compound  symmetry  system  theory  substitutional energy [eV]
Bi4Sb2S2Te7  P1  Ge dopant on a Bi site (Ge_{Bi}) (site 3 of 4), 1 in every 8 substituted  MACE-MPA-0+D3(BJ) (machine-learned potential)  0.5